First-principles data

α-cristobalite SiO₂ (101) with silanol number αOH = 4.9 nm⁻² (single silanols), Si atom (in C5H13O2Si; bonded to 2 O and C, and to O of the surface) of the adsorbed product of the step O-H* + Si(nPr)(OMe)3 → O-Si(nPr)(OMe)2* + MeOH, coverage 0.61 per nm² by PBEsol ΔSCF on r²SCAN+rVV10 geometries (remark: its lab check passed, but had no case like this; the product may have lower forms) -> Si 2p3/2 core ionization energy (relative to the vacuum level of the surface with no adsorbate, calibrated using one experimental peak) 107.80 eV, ΔEB(Si 2p3/2) relative to the substrate line -0.61 eV
Si(100)-(2×1), with one H on each dimer atom, surface Si atom (bonded to H and 2 Si, and to Si of the adsorbate; 0.1 Å above the adsorbate-free surface's top heavy atom; one of 2 alike) beside reacted SiF2 (inserted into a surface Si-Si bond), coverage 0.85 per nm² by r²SCAN ΔSCF on r²SCAN+rVV10 geometries (remark: its lab check passed, but had no case like this; other products may be lower) -> Si 2p3/2 core ionization energy (relative to the vacuum level of the surface with no adsorbate, calibrated using one experimental peak) 104.10 eV, ΔEB(Si 2p3/2) relative to the substrate line 0.25 eV, initial-state component of the Si 2p3/2 binding energy shift with respect to the substrate line -0.13 eV, final-state component of the Si 2p3/2 CLS (referenced to the substrate line) 0.38 eV
bare CoSi₂(111) slab whose topmost trilayer is Si–Co–Si, surface Si atom (bonded to 3 Co and 3 Si, and to Cl and Ta of the adsorbate; level with the adsorbate-free surface's top heavy atom; one of 2 alike) beside intact adsorbed TaCl5, coverage 0.91 per nm² by r²SCAN ΔSCF on r²SCAN+rVV10 geometries (remark: its lab check passed, but had no case like this; at best metastable, as a reacted form is lower) -> Si 2p3/2 XPS peak position on a Fermi-referenced binding-energy scale calibrated with one measured line 99.61 eV, ΔEB(Si 2p3/2) relative to the substrate line 0.23 eV, initial-state component of the Si 2p3/2 binding energy shift with respect to the substrate line 0.25 eV, final-state component of the Si 2p3/2 CLS (referenced to the substrate line) -0.02 eV
bare NiSi(010), in the setting Pnma, whose b is the shortest axis, surface Si atom (bonded to 4 Ni and Si, and to Cl of the adsorbate; 0.1 Å above the adsorbate-free surface's top heavy atom) beside reacted ClF3 (split into Cl (on Si) and 3 × F (on Si)), coverage 0.89 per nm² by RPBE ΔSCF on r²SCAN+rVV10 geometries (remark: its lab check passed, but had no case like this; the thin slab distorts; the surface is metastable, as it has a lower form; other products may be lower) -> Si 2p3/2 XPS peak position on a Fermi-referenced binding-energy scale calibrated with one measured line 99.82 eV, ΔEB(Si 2p3/2) relative to the substrate line 0.14 eV